Relaxed structures from a DFT study of a Si dangling bond (backed by three O) near the interface of SiO2 on Si0.75Ge0.25(110) strained to Si

They can include metastable forms and reference structures, such as a clean host or a free molecule. Learned potentials proposed many of the starting structures, and made any amorphous part.

A reaction's end (Ge24H7O73SSi128, net moment 1 μB), relaxed in r2SCAN:
233
Lattice="10.8886 0 0 0 11.5491 0 -0.1192 0.8476 31.2664" pbc="T T T"
Si 1.485 4.089 0.575
Si 7.964 6.087 0.632
Si 1.485 7.894 0.64
Si 1.512 0.318 0.654
Si 7.95 2.159 0.672
Si 2.847 6.009 0.747
Si 2.744 9.878 0.72
Si 2.891 2.212 0.804
Si 6.696 4.132 0.845
Si 6.693 8.031 0.846
Si 8.067 9.927 0.82
Si 6.635 0.218 0.852
Si 0 0.292 2.51
Si 9.497 2.19 2.48
Si -0.001 4.114 2.461
Si 9.49 6.026 2.463
Ge 0.015 7.949 2.549
Si 9.531 9.917 2.629
Si 3.992 9.904 2.707
Si 5.353 0.245 2.783
Si 4.06 2.184 2.794
Ge 5.411 4.125 2.819
Si 4.027 6.044 2.755
Ge 5.39 7.994 2.804
Si 1.235 0.268 4.541
Si 8.163 2.184 4.481
Si 1.278 4.16 4.492
Si 8.203 6.045 4.503
Si 6.787 0.285 4.621
Ge 2.609 2.198 4.642
Si 2.658 6.043 4.633
Si 1.29 7.937 4.604
Ge 2.637 9.897 4.642
Ge 8.182 9.896 4.615
Si 6.867 4.126 4.668
Si 6.822 7.939 4.681
Si 10.853 0.241 6.514
Ge 9.471 2.169 6.495
Ge -0.019 4.151 6.502
Si 4.082 6.039 6.518
Si 9.495 6.086 6.469
Si -0.026 7.975 6.546
Si 5.453 0.251 6.563
Ge 4.076 2.208 6.591
Si 5.472 4.143 6.559
Si 5.43 7.968 6.576
Si 4.078 9.894 6.567
Si 9.515 9.886 6.589
Ge 8.122 6.059 8.427
Ge 1.345 0.268 8.475
Si 6.79 0.264 8.492
Si 2.702 2.22 8.535
Si 8.124 2.189 8.479
Si 1.334 4.103 8.481
Si 6.774 4.101 8.494
Ge 2.714 6.048 8.482
Si 1.337 7.998 8.473
Si 6.75 8.009 8.525
Si 2.737 9.875 8.503
Si 8.147 9.898 8.503
Si 9.492 2.186 10.394
Si -0.011 4.082 10.409
Si 4.079 6.088 10.437
Ge 9.549 6.063 10.403
Si 0.02 8.02 10.432
Si 9.52 9.902 10.414
Si -0.03 11.823 10.441
Ge 5.406 11.815 10.446
Si 4.013 2.2 10.465
Ge 5.415 4.124 10.459
Si 5.429 7.988 10.479
Si 4.036 9.864 10.466
Si 8.136 2.192 12.321
Si 1.32 4.105 12.348
Si 2.68 2.189 12.395
Si 6.787 4.096 12.411
Ge 2.677 6.067 12.355
Ge 8.137 6.056 12.387
Si 1.307 8.021 12.403
Si 6.746 7.994 12.431
Si 2.709 9.898 12.416
Ge 8.164 9.9 12.385
Si 1.348 11.807 12.36
Si 6.777 11.837 12.401
Si 4.061 2.176 14.306
Ge 9.525 2.218 14.252
Si 5.429 4.077 14.328
Si 0.01 4.156 14.291
Ge 4.107 6.071 14.324
Si 9.532 6.067 14.308
Si -0.028 7.986 14.347
Si 5.42 11.827 14.325
Si 5.428 8.042 14.389
Si 4.031 9.925 14.388
Si 9.488 9.872 14.373
Ge 0.022 11.782 14.355
Si 1.462 4.103 16.141
Ge 8.077 6.062 16.201
Si 2.781 2.173 16.265
Ge 8.198 2.194 16.266
Si 6.743 4.097 16.265
Si 2.732 6.039 16.257
Si 8.084 9.917 16.261
Si 6.751 11.828 16.262
Si 1.358 11.853 16.346
Ge 1.313 7.979 16.355
Si 6.696 8.03 16.384
Si 2.713 9.93 16.378
Si 0.183 4.197 18.043
Si 9.518 5.945 18.051
Si 4.112 2.192 18.218
Si 9.67 2.323 18.161
Si 5.444 4.119 18.233
Si 4.037 6.004 18.191
Si 10.673 7.977 18.243
Si 9.421 9.974 18.163
Si 5.442 11.802 18.215
Si 5.287 7.963 18.347
Si -0.024 11.816 18.269
Si 3.988 9.981 18.384
H 3.196 2.181 19.401
O 8.63 2.744 19.381
O 8.623 5.505 19.38
O 1.035 4.348 19.471
O 6.391 4.118 19.601
O 3.097 6.023 19.551
O 8.533 10.108 19.564
O 6.419 11.732 19.555
O 0.84 11.592 19.667
O 6.095 7.702 19.797
O 3.116 10.263 19.784
Si 7.972 4.123 19.919
Si 1.902 5.356 20.393
Si 0.267 7.922 20.519
Si 7.432 10.866 20.452
Si 1.76 10.637 20.595
O 1.003 6.549 21.016
O 1.052 9.251 21.042
H 9.833 7.95 21.177
Si 6.115 8.213 21.314
O 6.682 9.73 21.342
O 8.276 4.094 21.492
O 8.1 11.908 21.508
O 2.512 4.509 21.622
O 4.643 8.267 22.017
O 1.951 11.427 22.001
O 6.974 7.218 22.294
O 3.121 2.094 22.548
O 4.973 3.982 22.527
Si 3.372 3.688 22.669
Si 8.758 4.595 22.921
Si 7.734 0.849 22.991
O 9.202 6.158 22.998
O 6.608 2.001 23.054
Si 2.122 0.982 23.158
O 10.015 3.736 23.442
Si 8.108 7.259 23.459
Si 6.103 3.445 23.563
Si 4.467 8.355 23.618
O 8.454 8.852 23.637
O 0.75 1.684 23.678
O 9.062 1.302 23.77
O 7.406 4.369 23.816
O 7.101 11.171 23.816
O 3.249 9.312 24.039
Si 10.248 2.313 24.174
O 2.927 4.057 24.197
O 4.114 6.875 24.199
O 5.841 8.943 24.287
H 0.476 9.614 24.344
Si 7.272 9.692 24.38
O 2.763 11.816 24.476
O 5.344 3.362 25.011
O 7.789 6.85 25.017
Si 2.49 10.322 25.049
O 0.908 9.985 25.117
Si 3.863 3.819 25.496
Si 3.505 6.67 25.69
O 1.902 6.902 25.731
O 10.119 2.564 25.784
O 7.667 9.884 25.959
O 10.213 7.192 26.126
S 6.058 0.931 26.286
O 9.022 4.904 26.345
O 3.911 5.224 26.284
Si 8.75 6.503 26.279
O 3.277 2.665 26.451
O 4.21 7.782 26.599
O 3.075 10.18 26.568
H 7.061 1.758 26.788
Si 0.758 7.074 26.864
Si 9.478 3.48 26.953
Si 6.813 10.577 27.117
H 5.224 1.173 27.333
Si 4.021 9.156 27.393
O 5.469 9.856 27.467
O 8.137 2.794 27.631
O 8.04 7.087 27.606
O 1.408 1.342 27.774
O 1.067 8.363 27.781
Si 2.662 2.339 27.903
O 0.828 5.827 27.875
O 10.478 3.626 28.208
O 7.591 10.932 28.445
O 2.191 3.705 28.622
O 9.93 12.06 28.583
O 9.76 9.45 28.699
O 3.816 1.558 28.756
Si 0.801 4.524 28.808
O 7.451 4.97 28.898
O 3.719 8.762 28.927
Si 7.489 3.384 29.037
Si 7.393 6.572 28.995
Si 0.449 9.195 29.012
Si 0.613 12.148 28.968
O 5.957 2.88 29.071
O 5.859 7.092 29.081
O 1.189 10.637 29.082
Si 9.039 10.827 29.141
Si 4.808 2.12 29.928
Si 4.724 7.917 29.909
O 8.341 2.914 30.325
O 8.286 7.034 30.27
O 0.754 1.357 30.382
O 0.584 4.884 30.358
O 0.586 8.495 30.451
O 3.802 6.889 30.738
O 8.902 10.892 30.728
O 5.523 0.945 30.762
O 5.503 8.977 30.842
H 3.562 10.768 30.837
O 3.944 3.081 30.875
H 5.625 4.992 30.972

A reaction's end (Ge24H7O73SSi128, net moment 1 μB), relaxed in r2SCAN:
233
Lattice="10.8886 0 0 0 11.5491 0 -0.1192 0.8476 31.2664" pbc="T T T"
Si 1.525 0.329 0.649
Si 1.49 4.086 0.563
Si 7.966 6.098 0.634
Si 1.472 7.898 0.625
Si 7.944 2.158 0.7
Si 2.841 6.014 0.735
Si 2.739 9.878 0.714
Si 2.908 2.219 0.809
Si 6.694 8.04 0.834
Si 8.062 9.946 0.795
Si 6.622 0.223 0.882
Si 6.701 4.141 0.854
Si 0.006 0.296 2.515
Si 9.499 2.194 2.502
Si 0.005 4.118 2.467
Si 9.493 6.031 2.467
Ge 0.02 7.953 2.552
Si 9.533 9.92 2.613
Si 3.985 9.906 2.71
Si 5.34 0.249 2.807
Si 4.058 2.195 2.813
Ge 5.41 4.138 2.823
Si 4.021 6.055 2.751
Ge 5.393 8.001 2.798
Si 8.155 2.192 4.493
Si 1.28 4.161 4.496
Si 8.202 6.049 4.498
Si 1.237 0.269 4.551
Si 6.783 0.286 4.633
Si 2.659 6.05 4.631
Si 1.29 7.946 4.607
Ge 2.639 9.899 4.648
Ge 8.185 9.902 4.603
Ge 2.608 2.202 4.656
Si 6.859 4.135 4.672
Si 6.822 7.947 4.674
Si 10.848 0.245 6.517
Ge 9.464 2.169 6.497
Ge -0.025 4.151 6.5
Si 4.077 6.044 6.522
Si 9.494 6.089 6.47
Si 5.452 0.255 6.57
Ge 4.072 2.208 6.599
Si 5.465 4.145 6.564
Si 5.431 7.972 6.574
Si 10.858 7.981 6.551
Si 4.077 9.896 6.571
Si 9.509 9.89 6.583
Ge 8.118 6.061 8.426
Ge 1.342 0.267 8.477
Si 6.785 0.264 8.497
Si 2.698 2.22 8.538
Si 8.119 2.189 8.477
Si 1.331 4.107 8.482
Si 6.769 4.102 8.501
Ge 2.713 6.05 8.485
Si 1.333 7.995 8.478
Si 6.745 8.006 8.528
Si 2.733 9.873 8.507
Si 8.141 9.898 8.499
Si 9.485 2.186 10.396
Si -0.017 4.085 10.408
Si 4.073 6.084 10.437
Ge 9.538 6.061 10.399
Si 0.012 8.017 10.432
Si 9.51 9.899 10.414
Si -0.038 11.819 10.442
Ge 5.4 11.813 10.45
Si 4.008 2.201 10.472
Ge 5.412 4.124 10.466
Si 5.426 7.987 10.481
Si 4.03 9.861 10.475
Si 8.128 2.189 12.32
Si 1.314 4.101 12.349
Si 2.674 2.187 12.4
Si 6.779 4.092 12.419
Ge 2.672 6.063 12.355
Ge 8.13 6.052 12.384
Si 1.303 8.018 12.407
Si 6.742 7.992 12.436
Si 2.701 9.898 12.422
Ge 8.16 9.898 12.386
Si 1.34 11.804 12.364
Si 6.772 11.832 12.403
Ge 9.516 2.214 14.247
Si 4.053 2.17 14.308
Si 0.002 4.15 14.29
Si 5.423 4.07 14.339
Ge 4.1 6.065 14.329
Si 9.524 6.062 14.306
Si 5.413 11.822 14.322
Si -0.032 7.978 14.354
Si 5.422 8.034 14.395
Si 4.026 9.918 14.392
Si 9.483 9.865 14.374
Ge 0.014 11.781 14.356
Si 1.456 4.096 16.141
Ge 8.066 6.055 16.191
Si 2.777 2.167 16.267
Ge 8.191 2.187 16.258
Si 6.733 4.089 16.281
Si 2.729 6.03 16.259
Si 8.076 9.909 16.258
Si 1.353 11.847 16.346
Si 6.745 11.822 16.254
Ge 1.308 7.968 16.359
Si 6.686 8.022 16.39
Si 2.708 9.92 16.383
Si 0.174 4.189 18.044
Si 9.509 5.94 18.038
Si 4.108 2.184 18.225
Si 9.66 2.315 18.158
Si 4.029 5.995 18.201
Si 10.664 7.969 18.241
Si 9.414 9.966 18.163
Si 5.441 11.796 18.214
Si 5.44 4.113 18.262
Si -0.032 11.807 18.274
Si 5.283 7.95 18.369
Si 3.988 9.974 18.395
O 8.595 2.741 19.343
O 8.589 5.505 19.341
H 3.179 2.164 19.394
O 1.03 4.336 19.46
O 3.067 6.022 19.537
O 6.434 11.732 19.528
O 6.383 4.116 19.627
O 8.524 10.095 19.55
O 0.841 11.581 19.657
O 6.091 7.679 19.802
O 3.11 10.266 19.777
Si 7.973 4.122 19.926
Si 1.892 5.338 20.401
Si 0.259 7.909 20.524
Si 7.433 10.866 20.453
Si 1.756 10.634 20.606
O 0.983 6.53 21.008
O 1.054 9.237 21.02
H 9.817 7.947 21.159
Si 6.117 8.202 21.327
O 6.662 9.725 21.305
O 8.374 4.097 21.465
O 8.106 11.909 21.483
O 2.512 4.489 21.61
O 4.641 8.25 22.013
O 1.936 11.418 22.004
O 6.997 7.218 22.287
O 3.118 2.073 22.52
O 4.965 3.953 22.502
Si 3.372 3.664 22.669
Si 8.765 4.605 22.926
Si 7.751 0.843 22.988
O 6.651 2.022 22.994
O 9.218 6.167 22.996
Si 2.121 0.979 23.167
O 9.986 3.728 23.489
Si 8.116 7.258 23.478
Si 6.105 3.438 23.554
Si 4.47 8.354 23.622
O 9.124 1.244 23.713
O 0.764 1.706 23.669
O 7.364 4.435 23.736
O 8.46 8.847 23.653
O 7.096 11.143 23.749
O 3.262 9.327 24.031
Si 10.248 2.292 24.192
O 2.909 4.034 24.187
O 4.098 6.876 24.193
O 5.856 8.921 24.264
H 0.475 9.676 24.422
Si 7.276 9.698 24.399
O 2.76 11.815 24.478
O 5.327 3.392 24.982
O 7.804 6.83 25.028
Si 2.532 10.325 25.079
O 0.953 9.978 25.197
H 7.539 2.285 25.473
Si 3.853 3.818 25.491
Si 3.52 6.686 25.7
O 10.164 2.523 25.802
O 1.924 6.956 25.765
O 7.636 9.899 25.965
S 5.989 0.867 26.103
O 10.228 7.146 26.142
O 9.018 4.858 26.336
O 3.891 5.226 26.276
Si 8.763 6.456 26.285
O 3.277 2.681 26.468
O 4.277 7.776 26.592
O 3.147 10.163 26.58
Si 0.77 7.09 26.889
Si 9.48 3.434 26.959
Si 6.752 10.712 27.059
H 5.777 1.53 27.248
Si 4.11 9.152 27.401
O 8.064 7.033 27.623
O 5.565 9.783 27.582
O 8.202 2.777 27.721
O 1.433 1.346 27.796
O 1.013 8.39 27.809
Si 2.692 2.339 27.922
O 0.897 5.859 27.917
O 10.533 3.642 28.176
O 7.573 11.067 28.391
O 9.944 12.109 28.587
O 2.226 3.705 28.662
O 9.713 9.505 28.71
O 3.798 1.567 28.827
Si 0.835 4.526 28.8
O 3.718 8.714 28.918
O 7.477 4.951 28.998
Si 7.417 6.55 29.014
Si 0.393 9.228 29.024
Si 0.618 12.168 28.978
O 5.992 2.869 29.139
Si 7.532 3.356 29.07
O 5.881 7.059 29.123
O 1.169 10.65 29.132
Si 8.991 10.904 29.096
Si 4.732 7.902 29.901
Si 4.82 2.116 29.952
O 8.307 7.045 30.292
O 0.75 1.375 30.404
O 8.368 2.898 30.389
O 0.585 4.872 30.365
O 0.522 8.522 30.475
O 8.859 10.959 30.701
O 5.502 0.936 30.818
O 3.817 6.88 30.758
H 3.575 10.759 30.849
O 3.993 3.096 30.932
O 5.489 8.969 30.854
H 5.615 5 31.001

A reaction's end (Ge24H7O73SSi128, net moment 1 μB), relaxed in r2SCAN:
233
Lattice="10.8886 0 0 0 11.5491 0 -0.1192 0.8476 31.2664" pbc="T T T"
Si 1.524 0.322 0.644
Si 1.492 4.085 0.571
Si 7.969 6.087 0.637
Si 1.49 7.896 0.621
Si 7.948 2.148 0.656
Si 2.847 6.01 0.742
Si 2.749 9.878 0.712
Si 6.632 0.213 0.842
Si 2.908 2.213 0.803
Si 6.705 4.129 0.841
Si 6.701 8.03 0.85
Si 8.074 9.928 0.793
Si 0.01 0.293 2.512
Si 9.5 2.19 2.476
Si 0.008 4.112 2.469
Si 9.5 6.027 2.465
Ge 0.023 7.953 2.54
Si 9.535 9.919 2.617
Si 3.994 9.903 2.708
Si 5.357 0.242 2.781
Si 4.063 2.183 2.805
Ge 5.418 4.124 2.815
Si 4.032 6.043 2.752
Ge 5.395 7.994 2.807
Si 1.241 0.267 4.548
Si 8.162 2.187 4.477
Si 1.286 4.154 4.496
Si 8.207 6.045 4.496
Si 6.788 0.284 4.62
Si 2.664 6.044 4.627
Si 1.297 7.943 4.596
Ge 2.645 9.898 4.643
Ge 8.189 9.9 4.605
Ge 2.617 2.196 4.653
Si 6.866 4.129 4.665
Si 6.829 7.944 4.678
Si 10.854 0.243 6.515
Ge 9.469 2.166 6.487
Ge -0.019 4.147 6.499
Si 4.082 6.041 6.519
Si 9.501 6.087 6.467
Si -0.023 7.979 6.543
Si 5.458 0.254 6.56
Ge 4.079 2.206 6.597
Si 5.472 4.143 6.558
Si 5.436 7.97 6.576
Si 4.082 9.895 6.568
Si 9.515 9.888 6.582
Ge 8.125 6.062 8.423
Ge 1.348 0.267 8.475
Si 6.79 0.264 8.49
Si 2.704 2.22 8.536
Si 8.125 2.188 8.47
Si 1.337 4.106 8.482
Si 6.776 4.102 8.495
Ge 2.718 6.049 8.482
Si 1.339 7.995 8.473
Si 6.751 8.005 8.528
Si 2.739 9.873 8.505
Si 8.147 9.897 8.498
Si 9.49 2.187 10.393
Si -0.012 4.086 10.408
Si 4.078 6.085 10.435
Ge 9.544 6.062 10.398
Si 0.018 8.019 10.428
Si 9.516 9.901 10.412
Si -0.032 11.82 10.44
Ge 5.406 11.815 10.445
Si 4.014 2.202 10.47
Ge 5.419 4.125 10.461
Si 5.431 7.987 10.483
Si 4.036 9.863 10.473
Si 8.135 2.192 12.32
Si 1.319 4.103 12.349
Si 2.679 2.189 12.398
Si 6.786 4.095 12.414
Ge 2.677 6.066 12.353
Ge 8.138 6.055 12.385
Si 1.308 8.021 12.404
Si 6.748 7.995 12.438
Si 2.707 9.901 12.421
Ge 8.166 9.901 12.385
Si 1.345 11.807 12.363
Si 6.778 11.835 12.399
Si 4.06 2.174 14.304
Ge 9.519 2.217 14.252
Si 5.428 4.075 14.331
Si 0.007 4.153 14.293
Ge 4.106 6.069 14.326
Si 9.529 6.066 14.31
Si 5.419 11.826 14.319
Si -0.027 7.983 14.352
Si 5.429 8.038 14.398
Si 4.032 9.922 14.392
Si 9.488 9.869 14.373
Ge 0.019 11.785 14.355
Si 1.461 4.1 16.143
Ge 8.071 6.059 16.197
Si 2.786 2.172 16.264
Ge 8.194 2.193 16.266
Si 6.734 4.094 16.273
Si 2.732 6.036 16.254
Si 8.081 9.914 16.258
Si 6.748 11.827 16.254
Si 1.361 11.854 16.342
Ge 1.314 7.974 16.357
Si 6.692 8.027 16.397
Si 2.715 9.926 16.384
Si 0.181 4.195 18.048
Si 9.515 5.944 18.045
Si 4.114 2.186 18.224
Si 9.663 2.325 18.168
Si 5.438 4.119 18.248
Si 4.029 6.003 18.196
Si 10.669 7.974 18.237
Si 9.428 9.977 18.155
Si 5.45 11.799 18.218
Si -0.022 11.819 18.269
Si 5.284 7.955 18.376
Si 3.992 9.979 18.4
H 3.182 2.17 19.392
O 8.617 2.755 19.369
O 8.605 5.512 19.359
O 1.037 4.338 19.467
O 3.065 6.035 19.531
O 6.453 11.735 19.525
O 6.386 4.123 19.607
O 8.556 10.117 19.552
O 0.846 11.59 19.655
O 6.075 7.677 19.817
O 3.11 10.27 19.78
Si 7.97 4.133 19.932
Si 1.894 5.351 20.401
Si 0.253 7.916 20.522
Si 7.457 10.876 20.453
Si 1.754 10.639 20.606
O 0.979 6.537 21.006
O 1.049 9.243 21.017
H 9.812 7.951 21.16
Si 6.123 8.212 21.338
O 6.703 9.72 21.296
O 8.303 4.117 21.487
O 8.121 11.928 21.486
O 2.525 4.52 21.618
O 4.658 8.29 22.041
O 1.924 11.419 22.008
H 4.76 11.476 22.054
O 6.991 7.22 22.301
O 3.08 2.094 22.508
O 4.967 3.956 22.517
Si 3.368 3.677 22.673
Si 8.751 4.597 22.941
Si 7.733 0.834 22.991
O 6.619 1.998 23.016
O 9.198 6.158 23.019
Si 2.107 0.984 23.166
O 10.001 3.725 23.451
Si 8.106 7.262 23.493
Si 6.093 3.418 23.566
O 0.732 1.677 23.675
Si 4.487 8.37 23.653
O 8.464 8.844 23.675
O 7.1 11.119 23.725
O 9.056 1.287 23.777
O 7.386 4.364 23.805
O 3.279 9.345 24.061
Si 10.233 2.303 24.191
O 2.921 4.034 24.196
O 4.093 6.887 24.199
O 5.871 8.914 24.319
Si 7.289 9.708 24.43
H 0.492 9.684 24.463
O 2.761 11.837 24.478
O 5.33 3.335 25
O 7.779 6.829 25.038
Si 2.551 10.352 25.099
O 0.977 9.99 25.232
Si 3.859 3.795 25.503
Si 3.483 6.653 25.687
O 1.875 6.859 25.729
O 10.125 2.56 25.794
O 7.693 9.947 25.979
O 10.206 7.206 26.145
H 6.918 1.55 26.33
O 9.043 4.901 26.347
O 3.918 5.213 26.267
Si 8.753 6.495 26.294
S 5.789 0.825 26.37
O 3.229 2.685 26.47
O 4.155 7.755 26.621
O 3.186 10.217 26.595
Si 0.755 7.084 26.873
Si 9.476 3.471 26.966
Si 6.751 10.675 27.094
Si 4.093 9.144 27.409
O 5.595 9.665 27.514
O 8.154 2.805 27.647
O 8.047 7.066 27.627
O 1.387 1.37 27.793
O 1.082 8.382 27.776
Si 2.656 2.351 27.93
O 0.815 5.867 27.925
O 10.495 3.634 28.211
O 7.579 10.957 28.44
O 9.926 12.068 28.593
O 2.194 3.729 28.656
O 9.765 9.457 28.694
Si 0.799 4.536 28.816
O 3.732 1.573 28.856
O 3.727 8.757 28.944
Si 7.49 3.362 29.025
O 7.483 4.96 28.967
Si 7.407 6.559 29.013
Si 0.452 9.213 28.999
Si 0.602 12.159 28.975
O 5.948 2.915 29.118
O 5.869 7.06 29.126
O 1.193 10.652 29.106
Si 9.014 10.831 29.109
Si 4.807 2.12 29.927
Si 4.732 7.912 29.911
O 8.34 2.885 30.332
O 8.299 7.045 30.292
O 0.728 1.357 30.407
O 0.567 4.88 30.381
O 0.588 8.504 30.447
O 8.907 10.876 30.717
O 5.516 0.939 30.775
O 3.81 6.884 30.754
O 4.003 3.092 30.941
O 5.496 8.965 30.871
H 3.588 10.764 30.851
H 5.616 5.008 30.99

A reaction's end (Ge24H7O73SSi128, net moment 1 μB), relaxed in r2SCAN:
233
Lattice="10.8886 0 0 0 11.5491 0 -0.1192 0.8476 31.2664" pbc="T T T"
Si 1.52 0.327 0.645
Si 1.52 4.094 0.56
Si 7.983 6.097 0.635
Si 7.957 2.148 0.68
Si 2.869 6.026 0.725
Si 1.496 7.902 0.658
Si 2.75 9.886 0.72
Si 2.917 2.208 0.797
Si 6.716 4.136 0.84
Si 6.722 8.041 0.836
Si 8.084 9.948 0.815
Si 6.631 0.217 0.861
Si 0.014 0.297 2.518
Si 9.509 2.197 2.491
Si 0.025 4.117 2.461
Si 9.511 6.027 2.466
Ge 0.025 7.956 2.564
Si 9.542 9.924 2.636
Si 4.052 6.049 2.738
Si 3.997 9.911 2.713
Si 5.355 0.251 2.793
Si 4.067 2.193 2.804
Ge 5.433 4.129 2.816
Ge 5.406 8.006 2.791
Si 8.17 2.192 4.487
Si 1.294 4.161 4.492
Si 8.212 6.047 4.495
Si 1.248 0.271 4.551
Si 6.792 0.289 4.626
Si 2.676 6.048 4.615
Si 1.305 7.944 4.609
Ge 2.649 9.901 4.648
Ge 8.191 9.904 4.616
Ge 2.623 2.202 4.653
Si 6.872 4.131 4.671
Si 6.833 7.947 4.671
Si 10.858 0.246 6.516
Ge 9.475 2.169 6.493
Ge -0.015 4.152 6.495
Si 4.085 6.043 6.514
Si 9.503 6.089 6.468
Si 5.461 0.257 6.564
Ge 4.082 2.209 6.598
Si 5.475 4.145 6.561
Si -0.02 7.979 6.551
Si 5.439 7.971 6.57
Si 4.087 9.897 6.569
Si 9.519 9.89 6.589
Ge 8.126 6.062 8.423
Ge 1.35 0.267 8.476
Si 6.792 0.265 8.493
Si 2.705 2.221 8.536
Si 8.126 2.189 8.471
Si 1.338 4.107 8.479
Si 6.777 4.102 8.498
Ge 2.72 6.05 8.479
Si 1.34 7.995 8.479
Si 6.752 8.005 8.524
Si 2.741 9.873 8.505
Si 8.148 9.898 8.502
Si 9.489 2.186 10.392
Si -0.013 4.086 10.404
Si 4.078 6.085 10.433
Ge 9.543 6.061 10.398
Si 0.017 8.018 10.431
Si 9.514 9.899 10.418
Si -0.034 11.819 10.439
Ge 5.405 11.813 10.447
Si 4.013 2.201 10.47
Ge 5.417 4.124 10.463
Si 5.431 7.987 10.478
Si 4.036 9.861 10.472
Si 8.13 2.19 12.315
Si 1.317 4.102 12.344
Si 2.676 2.187 12.396
Si 6.782 4.093 12.416
Ge 2.675 6.065 12.351
Ge 8.134 6.052 12.383
Si 1.304 8.018 12.408
Si 6.745 7.992 12.434
Si 2.704 9.898 12.417
Ge 8.162 9.899 12.391
Si 1.342 11.804 12.36
Si 6.774 11.832 12.402
Ge 9.517 2.215 14.24
Si 4.054 2.171 14.304
Si 5.421 4.072 14.334
Si 0.003 4.151 14.284
Ge 4.099 6.067 14.327
Si 9.524 6.063 14.309
Ge 0.014 11.78 14.35
Si 5.413 11.823 14.321
Si -0.033 7.98 14.356
Si 5.423 8.035 14.39
Si 4.027 9.918 14.386
Si 9.482 9.866 14.382
Si 1.455 4.096 16.134
Ge 8.191 2.188 16.249
Ge 8.06 6.055 16.192
Si 2.777 2.167 16.263
Si 6.729 4.088 16.275
Si 2.724 6.033 16.256
Si 8.072 9.912 16.269
Si 1.355 11.847 16.336
Si 6.744 11.826 16.255
Ge 1.3 7.971 16.364
Si 6.683 8.023 16.387
Si 2.708 9.919 16.375
Si 0.166 4.193 18.03
Si 9.5 5.94 18.042
Si 9.661 2.313 18.145
Si 4.105 2.182 18.223
Si 4.024 5.994 18.198
Si 10.647 7.974 18.244
Si 9.404 9.979 18.18
Si 5.445 11.798 18.219
Si 5.435 4.11 18.255
Si -0.028 11.809 18.261
Si 5.279 7.948 18.363
Si 3.993 9.974 18.382
O 8.595 2.727 19.334
H 3.174 2.166 19.392
O 1.018 4.343 19.448
O 8.599 5.489 19.355
O 3.062 6.021 19.535
O 6.425 11.732 19.542
O 6.382 4.108 19.617
O 8.54 10.141 19.581
O 0.85 11.588 19.641
O 6.083 7.679 19.798
O 3.116 10.266 19.762
Si 7.971 4.104 19.921
Si 1.875 5.347 20.39
Si 0.249 7.922 20.523
Si 7.421 10.877 20.482
Si 1.763 10.638 20.589
O 0.971 6.538 21
O 1.061 9.243 21.001
H 9.814 7.968 21.171
Si 6.106 8.195 21.326
O 6.658 9.714 21.31
O 8.346 4.054 21.468
O 8.044 11.918 21.547
O 2.475 4.492 21.603
O 4.633 8.25 22.015
O 1.962 11.431 21.975
O 6.972 7.19 22.279
O 4.932 3.965 22.472
O 3.087 2.091 22.552
Si 3.336 3.683 22.669
Si 8.758 4.577 22.919
O 9.195 6.143 22.967
Si 7.682 0.826 23.059
O 6.546 1.977 23.077
Si 2.09 0.973 23.158
Si 6.057 3.447 23.53
O 9.998 3.732 23.49
Si 8.102 7.24 23.457
O 0.711 1.669 23.643
Si 4.468 8.349 23.624
O 8.436 8.823 23.633
O 7.368 4.37 23.747
O 9.023 1.316 23.78
O 7.094 11.112 23.84
O 3.245 9.307 24.026
Si 10.226 2.289 24.197
O 2.876 4.078 24.183
O 4.096 6.869 24.198
O 5.851 8.892 24.283
Si 7.277 9.658 24.455
O 2.731 11.811 24.474
H 0.439 9.24 24.762
O 0.834 10.104 24.887
O 5.284 3.468 24.959
O 7.817 6.791 25.014
Si 2.434 10.306 25.008
Si 3.806 3.849 25.494
H 5.22 0.898 25.62
Si 3.514 6.709 25.704
O 10.16 2.514 25.809
O 1.917 7.007 25.754
O 7.722 9.708 26.006
H 6.526 2.27 26.052
O 10.244 7.168 26.129
O 9.082 4.848 26.316
O 3.841 5.248 26.3
Si 8.792 6.437 26.26
O 3.225 2.695 26.445
S 6.2 1.071 26.517
O 2.933 10.103 26.545
O 4.271 7.806 26.593
Si 0.777 7.077 26.898
Si 9.513 3.431 26.975
O 5.404 10.086 27.209
Si 4.052 9.229 27.319
Si 6.967 9.719 27.45
O 8.102 6.981 27.613
O 8.201 2.802 27.698
O 1.416 1.347 27.803
O 1.03 8.364 27.831
Si 2.69 2.328 27.917
O 0.902 5.822 27.883
O 10.543 3.621 28.207
O 7.559 10.859 28.46
O 9.923 12.068 28.586
O 2.238 3.695 28.672
O 3.791 1.559 28.819
Si 0.852 4.514 28.809
O 9.747 9.463 28.754
O 3.827 8.825 28.877
O 7.53 4.951 29.025
Si 7.436 6.545 29.016
Si 0.601 12.158 28.978
Si 7.537 3.353 29.069
O 5.885 7.03 29.103
Si 0.429 9.212 29.052
O 1.178 10.648 29.136
Si 9.004 10.855 29.141
O 5.992 2.929 29.178
Si 4.835 2.102 29.924
Si 4.763 7.929 29.866
O 8.312 7.071 30.288
O 0.725 1.364 30.407
O 8.388 2.869 30.373
O 0.607 4.896 30.362
O 0.576 8.503 30.494
O 3.79 6.943 30.7
O 8.926 10.957 30.748
O 5.53 0.921 30.786
O 5.545 8.964 30.832
O 4.004 3.061 30.932
H 3.588 10.752 30.857
H 5.61 5.017 31.003
